Simulation summary

Formula & Space group & Functional & Remark & Mixing enthalpy with respect to P42/mnm Cs2PdH4 and P42/mnm Rb2PdH4 [meV atom⁻¹] \\
\hline
Cs3H8Pd2Rb & P-4, #81 & TPSS & doubtful: it includes the strain energy of another functional's geometry & 1.957 \\